Calculated properties

formula, space group, case, functional, remark, result
C4Hf2SiTi, "P3m1, no. 156", "In at the Ti position, substitution level 1/4", TM, -, net spin magnetisation per cell 0.935 Bohr magnetons; maximum atom-resolved spin moment 0.085 Bohr magnetons
Na3MoCl6, P-31c, "Cr substituting for Mo, 1 in 4", DFT (LDA), doubtful, net spin magnetisation per cell 6 Bohr magnetons; maximum atom-resolved spin moment 2.962 Bohr magnetons
In2N8Sc3Y3, "Pm, no. 6", "Ge at the In position (site 1 of 2), substitution level 1/4", optB86b-vdW, "doubtful: the moment doesn't fit the electron count, so bands are partly filled on this k-mesh", net spin magnetisation per cell 0.875 Bohr magnetons; maximum atom-resolved spin moment 0.228 Bohr magnetons
ordered Rb0.5K1.5AuSb, "Pm, no. 6", "neutral vacancy on the Rb sublattice, simulation box of 32 atoms", DFT (r2SCAN), doubtful, net spin magnetisation per cell 0.498 Bohr magnetons; maximum atom-resolved spin moment 0.038 Bohr magnetons
N2ScY, "Pmm2, no. 25", "C at the N position (site 6 of 8), substitution level 1/16", r2SCAN+D3(BJ), -, net spin magnetisation per cell 1 Bohr magnetons; maximum atom-resolved spin moment 0.498 Bohr magnetons
In3Ga5Se4S4, P1, "As substituting for S (site 2 of 4), 1 in 8", TASK, "doubtful: the moment doesn't fit the electron count, so bands are partly filled on this k-mesh", net spin magnetisation per cell 0.775 Bohr magnetons; maximum atom-resolved spin moment 0.107 Bohr magnetons
RbFeSe2, C2/c, "Cl substituting for Se, 1 in 16", DFT (PBEsol), doubtful, net spin magnetisation per cell 0.104 Bohr magnetons; maximum atom-resolved spin moment 2.740 Bohr magnetons
O6Pb3Ru, "Cmc2_1, no. 36", "neutral vacancy on the O sublattice (site 1 of 4), simulation box of 40 atoms", DFT (LDA), -, net spin magnetisation per cell 8 Bohr magnetons; maximum atom-resolved spin moment 1.258 Bohr magnetons
In7NP6, Imm2, "neutral In vacancy (site 4 of 4), 28-atom cell", DFT (PBEsol), "doubtful: the moment doesn't fit the electron count, so bands are partly filled on this k-mesh", net spin magnetisation per cell 0.889 Bohr magnetons; maximum atom-resolved spin moment 0.347 Bohr magnetons
BaHfN2, "P4/nmm, no. 129", "In at the Hf position, substitution level 1/8", r2SCAN+rVV10, "doubtful: the moment doesn't fit the electron count, so bands are partly filled on this k-mesh", net spin magnetisation per cell 0.704 Bohr magnetons; maximum atom-resolved spin moment 0.204 Bohr magnetons
chalcopyrite AgAlS2, -, "Pb at the Al position, substitution level 1/8", mBJ, -, net spin magnetisation per cell 1 Bohr magnetons; maximum atom-resolved spin moment 0.159 Bohr magnetons
D03-ordered AlFe3, -, "Sb at the Al position, substitution level 1/8", DFT (PBEsol), doubtful, net spin magnetisation per cell 45.42 Bohr magnetons
ordered W0.25Mo0.75S1.5Te0.5, "P-6m2, no. 187", "neutral vacancy on the Mo sublattice (next to 6 S), simulation box of 36 atoms", rVV10, doubtful, net spin magnetisation per cell 0.219 Bohr magnetons; maximum atom-resolved spin moment 0.046 Bohr magnetons
GeO4Zr, "I4_1/a, no. 88", "vanadium at the Ge position, substitution level 1/8", TASK, -, net spin magnetisation per cell 0.998 Bohr magnetons; maximum atom-resolved spin moment 1.041 Bohr magnetons
LiNbO2, P63/mmc, "Mn substituting for Li, 12.5% Mn", DFT (r2SCAN), -, net spin magnetisation per cell 4.002 Bohr magnetons; maximum atom-resolved spin moment 4.224 Bohr magnetons
enargite-type Cu3PS4, -, "Cr at the Cu position (site 1 of 2), Cr doping level: 16.7%", DFT (PBEsol), -, net spin magnetisation per cell 4.992 Bohr magnetons; maximum atom-resolved spin moment 3.555 Bohr magnetons
NaCdVO4, Cmcm, "Cl substituting for O (2-fold site), 1 in 16", DFT (r2SCAN), -, net spin magnetisation per cell 1 Bohr magnetons
ZnVAlO4, Imma, "Ti substituting for V, 1 in 4", hybrid DFT (HSE06), -, net spin magnetisation per cell 7 Bohr magnetons; maximum atom-resolved spin moment 1.821 Bohr magnetons
Ag2ZnSiO4, Pc, "As substituting for O (site 1 of 4), 1 in 16", r2SCAN+D4, -, net spin magnetisation per cell 1 Bohr magnetons; maximum atom-resolved spin moment 0.160 Bohr magnetons
chalcopyrite CuGaSe2, "I-42d, no. 122", "Ti at the Cu position, substitution level 1/8", r2SCAN+rVV10, "doubtful: the moment doesn't fit the electron count, so bands are partly filled on this k-mesh", net spin magnetisation per cell 2.333 Bohr magnetons; maximum atom-resolved spin moment 1.497 Bohr magnetons
Cd2MnO6Sb, "C2/m, no. 12", "Hg at the Cd position, substitution level 1/8", DFT (PBEsol), not the ground state, net spin magnetisation per cell 16 Bohr magnetons; maximum atom-resolved spin moment 3.300 Bohr magnetons
1T-HfS2, P-3m1, "Ba substituting for Hf, 1 in 9", DFT (LDA), -, net spin magnetisation per cell 0.081 Bohr magnetons; maximum atom-resolved spin moment 0.011 Bohr magnetons
Cr5CsSe8, "C2/m, no. 12", "neutral Cr self-interstitial, simulation box of 28 atoms", DFT (r2SCAN), -, net spin magnetisation per cell 36 Bohr magnetons; maximum atom-resolved spin moment 3.843 Bohr magnetons
Rb2KAt3, P-3m1, "neutral K vacancy, 24-atom cell", r2SCAN+D3(BJ), -, net spin magnetisation per cell 1 Bohr magnetons; maximum atom-resolved spin moment 0.132 Bohr magnetons
Bi2CaMn2, "P-3m1, no. 164", "Ga at the Mn position, substitution level 1/12", DFT (PBEsol), "doubtful: the moment doesn't fit the electron count, so bands are partly filled on this k-mesh", net spin magnetisation per cell 5.618 Bohr magnetons; maximum atom-resolved spin moment 4.043 Bohr magnetons
BaLi2O4Ti, "I-42m, no. 121", "neutral vacancy on the Ti sublattice, simulation box of 32 atoms", DFT (PBEsol), -, net spin magnetisation per cell 4 Bohr magnetons; maximum atom-resolved spin moment 0.664 Bohr magnetons
corundum-type In2O3, -, "Sr at the In position, substitution level 1/16", DFT (r2SCAN), -, net spin magnetisation per cell 1 Bohr magnetons; maximum atom-resolved spin moment 0.128 Bohr magnetons
BBe2H3O5, "P1, no. 1", "neutral vacancy on the H sublattice (site 1 of 3), simulation box of 33 atoms", DFT (LDA), -, net spin magnetisation per cell 1 Bohr magnetons; maximum atom-resolved spin moment 0.439 Bohr magnetons
ilmenite CdO3Sn, -, "Be at the Sn position, substitution level 1/8", DFT (PBEsol), -, net spin magnetisation per cell 2 Bohr magnetons; maximum atom-resolved spin moment 0.329 Bohr magnetons
ordered ZrI2.5Cl0.5, "Amm2, no. 38", "Te at the I position (site 2 of 3), Te doping level: 20%", DFT (PBEsol), doubtful, net spin magnetisation per cell 0.500 Bohr magnetons; maximum atom-resolved spin moment 0.122 Bohr magnetons
CuF3, R-3c, "S substituting for F, 1 in 24", hybrid DFT (HSE06), -, net spin magnetisation per cell 3 Bohr magnetons; maximum atom-resolved spin moment 1.209 Bohr magnetons
ordered K0.4Li0.6Br, "C2/m, no. 12", "neutral F interstitial defect, simulation box of 30 atoms", vdW-DF, -, net spin magnetisation per cell 1 Bohr magnetons; maximum atom-resolved spin moment 0.413 Bohr magnetons